[HSE] trigonal silver fulminate (AgCNO) (R-3): theoretical smallest valence-to-conduction band separation at the same k-point = 4.29 eV, theoretical Eg^SOC = 4.27 eV
[r²SCAN] orthorhombic CaZnO2 (No. 62): energy spacing of the two uppermost valence bands = 0.00 eV
[r²SCAN] tetragonal CaRhAuGa2 (No. 129): volume-normalised absorption cross-section of a small spherical particle in water over 400–700 nm = 24 μm²/μm³, volume-normalised absorption cross-section of a small spherical particle in water over 700–1350 nm = 4.7 μm²/μm³
[r²SCAN] La4Cu3MoO12 (P21/m): bulk-to-shear modulus ratio = 2.61, longitudinal wave velocity = 5.53 km s⁻¹, transverse acoustic velocity = 2.78 km s⁻¹, average sound velocity = 3.12 km s⁻¹, Debye temperature TD = 378 K, minimum lattice thermal conductivity = 1.0 W/(m K)
[r²SCAN] monoclinic Li3Y2USe6 (No. 12): volume per atom = 23.8 Å3/atom
[r²SCAN] Ni3RhPd (P-1): log-log slope of magnetic moment versus volume = 0.61, bulk modulus = 212 GPa
[r²SCAN] Sc2Ni3Si4 (Cmce): average QTAIM charge of Sc = 1.52 e, average QTAIM charge of Ni = -0.72 e, average QTAIM charge of Si = -0.22 e
[r²SCAN] tetragonal Y8In (No. 139): average atomic basin volume of yttrium from Bader analysis = 30.4 Å³, average atomic basin volume of indium from Bader analysis = 43.7 Å³